compound; case; method; result
gaseous Ge(OH)2; -; PBE0-D3(BJ); "shortest Ge–O bond distance between the central atom and a ligand 1.772 Å; longest Ge-O bond length, centre to ligand 1.797 Å; intrinsic atomic orbital partial charge on the central germanium 0.86 e; Bader charge of the central Ge atom 1.28 e"
gaseous Ge(OH)(hfac)⁻; doublet, anion of: (hexafluoroacetylacetonato)(hydroxo)germanium; ωB97X-D3(BJ); "minimum Ge–O distance between central atom and ligand 1.831 Å; longest Ge–O distance from the central atom to a ligand 1.938 Å; smallest O–Ge–O valence angle 91 °; maximum O–Ge–O valence angle 96 °"